AuSbS$_{2}$ in P$\bar{1}$ by PET-MAD-S 1.6 (machine-learned potential) => min. optical phonon freq. at Γ (imag. as negative) 33.71 cm⁻¹
cubic La2O3 in Ia-3 by HSE06 (remark: doubtful: it includes the strain energy of another functional's geometry) => E$_{f}$ -3.5 eV/atom; vs observed: La2O3 (P-3m1): formation enthalpy -428.5 kcal/mol (298 K)
Pb$_{4}$SnS$_{3}$Se$_{2}$ in Imm2, neutral Sn-on-S antisite defect (site 3 of 3), 30-atom cell by HSE06 => calculated E$_{LUMO}$ − E$_{HOMO}$ 0.000 eV
HfPdSi in Pnma, neutral Si-on-Pd antisite defect, 24-atom cell, from the pure elements by SCAN+rVV10 (remark: doubtful: it includes the strain energy of another functional's geometry) => ΔE$_{f}$ 2.2 eV
ordered Hf$_{0.8}$Ti$_{0.2}$Zn in P4/mmm, (101)-oriented surface, 12.6 Å film by LDA (remark: doubtful: it includes the strain energy of another functional's geometry) => surface energy σ 2.6 J/m^2
Ba$_{2}$VN$_{3}$ in Cmce by PBEsol => E$_{f}$ -1.2 eV/atom
HfNb$_{2}$VN$_{4}$ in P3m1, neutral Nb-on-vanadium antisite defect, 32-atom cell by MS-PBEl => N(E) within ~0.4 eV of E$_{F}$ 0.275 states/eV per atom
Ir$_{2}$BiSbSe$_{2}$ in P2$_{1}$ by BLYP (remark: doubtful: it includes the strain energy of another functional's geometry) => ΔH$_{mix}$ relative to IrBiSe (P213) and IrSbSe (P213) 5.265 meV atom⁻¹